Crystal	Space group	System	Method	Remark	Result
H-covered Si(001)-2×1	-	reaction GeH3SiH3(g) + H* → SiH3* + GeH4(g) (exchange with a surface group; the two bonds swap partners) at a surface Ge atom next to Ge, 2.36 nm² cell	transition-state theory on r²SCAN+rVV10	not checked against measurements	log10(k/s⁻¹) from the adsorbed state at 800 °C 3.4
aqueous [Ag(OH)2]⁻ ion	-	linear singlet complex	B3LYP-D4/C-PCM with 12 explicit outer waters	-	average Ag–OH bond length 2.104 angstrom; mean number of hydrogen bonds accepted from the solute by outer-shell water molecules 1.5; average hydrogen-bond number ⟨NHB⟩ (donor: outer waters, acceptor: solute) 5
fcc Cu(111) under a monolayer of hexagonal BN	-	89 Å² surface cell	PBEsol + Boltzmann transport	the same calculation in r2SCAN missed its lab check; the layer has no moiré or disorder to scatter from	complement of the specularity parameter, 1 - p (0 for specular scattering) 0.201; surface-scattering contribution to the resistivity–thickness product per surface, thick-film limit 2.32 μΩ cm nm
amorphous Al2O3 with 7.2 OH per nm²	-	reaction WF6 → WF5* + F* at a full inhibitor layer of bis(dimethylamino)dimethylsilane (bound by SiMe2(NMe2)2 + H* → SiC4H12N* + C2H7N; 1.8 per nm²), less one molecule per cell,, 1.11 nm² cell	r²SCAN+rVV10	not checked against measurements; one patch of a glass that a learned potential made; other bonds change too; the slab has a lower form	reaction energy with the products still adsorbed, referenced to the separated reactants -2.01 eV
H-transfer step from adsorbed CHOH to the Mo(111) surface, CHOH* → HCO* + H*	-	-	harmonic transition-state theory on optB88-vdW//rev-vdW-DF2	the same calculation in rev-vdW-DF2 missed its lab check on barriers	log10(k1/s⁻¹), forward step, T = 200 °C 10.5; log10(k1/s⁻¹), forward step, T = 300 °C 11.0; log10(k1/s⁻¹), forward step, T = 400 °C 11.3; 300 °C reverse rate constant per site at unit coverages, log10(k/s⁻¹) 1.9
zinc-blende AlP	#216	B at the P position, q = -2, n_def = 1 × 10²⁰ cm⁻³, no scattering by free carriers	HSE06 (partly with r²SCAN force constants) + T-matrix and Boltzmann transport	the same calculation in r2SCAN missed its lab check on dopants that give free carriers	lattice thermal conductivity κL at 300 K in the mass-only approximation for defect scattering 89.3 W/mK
tetragonal PbTiO3	-	P at the O position, 1b site, CN = 1 (Ti), d_avg = 1.76 Å	r²SCAN with HSE06 band edges	such peaks were too low in GaN; this method missed its lab check on levels	emission peak energy for radiative electron capture in charge state 0 1.13 eV
amorphous InGaZnO4 (cooled at 3 K/ps)	-	H atom (neighbours Zn at 1.65 Å (which has 3 O), In at 1.95 Å (5 O); nearest O at 2.47 and 2.47 Å) at interstitial H (charge -1; as H on metal; nearest metals Zn at 1.7 Å, In at 2.0 Å, Ga at 2.4 Å, Zn at 3.0 Å and Ga at 3.1 Å)	r²SCAN	such values missed their lab check, which had only other elements; a learned potential made the glass; usually not the lowest form at this charge	quadrupolar coupling C_Q(²H) 0.063 MHz; η (EFG) 0.34